DFT results

According to HSE06, CoNi4Ru2Al4 (P3m1) has a calculated VBM–CBM gap of 0.0 eV.